HSE06-D3(BJ)//r2SCAN+rVV10 with a ωB97M-V cluster correction gives the reaction O-H* + Si3H8 → O-SiH2(SiH3)* + SiH4 (first ligand exchange) on α-cristobalite SiO2(101) with a single-silanol surface concentration of 4.9 × 10¹⁴ cm⁻² (computational cell spanning 1.63 nm^2) (remark: r2SCAN+rVV10 missed its lab check on barriers) an activation barrier (from the adsorbed state) of 1.84 eV, a transition-state energy (relative to the separated reactants) of 1.26 eV, a reverse barrier (from the adsorbed products) of 2.70 eV and an overall barrier (largest rise from any state to a later one, desorption included) of 1.84 eV.